compound; space group; case; method; remark; ionization potential (IP) [eV]
ordered Cd0.5Hg0.5Te; #156; (11-20)-oriented surface, 9.2 Å film; r2SCAN+rVV10; -; 5.45
MoS2Te2W; #6; two-dimensional (2D) nanosheet, 1 layer; r2SCAN+rVV10; doubtful; 5.98
NaGaSi; P63/mmc; (11-20) surface, 6.1 Å film; DFT-HSE06; -; 4.24
potassium iododichloride; #194; (11-20)-oriented surface, 12.5 Å film; DFT-PBEsol; -; 5.80
wolframite-type scandium orthoniobate; -; (010)-oriented surface, 11.3 Å film; DFT (LDA); -; 7.16
Na3H2I; Immm; (100) surface, 8.6 Å film; rSCAN; -; 5.15
In5N4P; #160; (11-20)-oriented surface, 7.2 Å film; HSE12; -; 5.56
AsB2P; #122; (110)-oriented surface, 11.5 Å film; LDA+SOC; -; 5.52
BGa3InP5; #160; (11-20)-oriented surface, 5.7 Å film; rev-vdW-DF2; doubtful: the cells may differ in a second way, such as a distortion that only some of them made, so their differences needn't come from the stated change; 5.13
Ga3Al2P4Sb; Imm2; (010) surface, 7.9 Å film; DFT-PBEsol; -; 4.74
Ag2S3; Fdd2; (100) surface, 15.0 Å film; DFT-HSE06; -; 5.88
plumbic oxide; #58; (100)-oriented surface, 12.5 Å film; DFT-r2SCAN; -; 7.88
CsNaZnS2; C2/c; (100) surface, 10.0 Å film; DFT-PBEsol; -; 4.61
CdGa2HfO6; #164; (11-20)-oriented surface, 5.1 Å film; DFT-PBEsol; -; 5.85
As3Ga6P2Sb; #8; (010)-oriented surface, 6.0 Å film; DFT-PBEsol; -; 5.23
CaSn2Te3; -; film, in (001) orientation,, about 13 Å thick ({110} on the underlying cubic axes); HLE16; -; 5.83
CuBiO3; -; (001) film, about 13 Å thick (on the ordered crystal's own axes), with Sb for the outermost Bi; PBEsol+D3(BJ); -; 5.98
Br6Cu2Sn; -; neutral v_Br defect in a sheet, 36-atom cell; DFT-HSE06; -; 6.37
MoS3SeW; -; neutral v_S defect (site 3 of 3) in a sheet, 36-atom cell; DFT-r2SCAN; doubtful; 5.92
KNaO2Zn; #15; (010)-oriented surface, 9.6 Å film; DFT-PBEsol; -; 2.52
Cl2O4Sr; #68; two-dimensional (2D) nanosheet, 2 layers; rev-vdW-DF2; -; 4.88
CdHg2Zn2Te5; I-4m2; (100) surface, 8.9 Å film; vdW-DF3-opt2; -; 5.17
BeCsF3; #19; (100)-oriented surface, 7.2 Å film; DFT-r2SCAN; -; 7.41
TaTi2O6; P-31m; (11-20) surface, 5.0 Å film; HSE12s; doubtful: this k-mesh is coarse for a metal; 5.61
KLi2Sb; -; film, in (010) orientation,, about 14 Å thick (on the ordered crystal's own axes), with Ag for the outermost Li; DFT-r2SCAN; -; 3.63
ordered Ge0.5Si0.5O2; #65; (010)-oriented surface, 12.3 Å film; DFT-HSE06; -; 8.99
ZrS2Br2; -; sheet; r2SCAN-L; -; 6.28
SiS2; -; Ga substituting for Si in a sheet, 4.17% Ga; DFT-HSE06; -; 6.92
Pt3S2Se6Sn; -; two-dimensional (2D) nanosheet; DFT (LDA); doubtful; 5.79
dimagnesium tricarbide; #12; (100)-oriented surface, 14.0 Å film; r2SCAN+D3(BJ); -; 4.10
Li2CaI4; C2/m; (110) surface, 13.0 Å film; DFT-HSE06; -; 7.17
ordered Si0.5Ge0.5; #187; (0001)-oriented surface, 19.3 Å film, hydrogen-capped; DFT-r2SCAN; -; 4.41